We ran r2SCAN on the Sr-Au-Sn compound Sr2Au5Sn3 (No. 72) and found that its net moment is 0.00 μB/atom.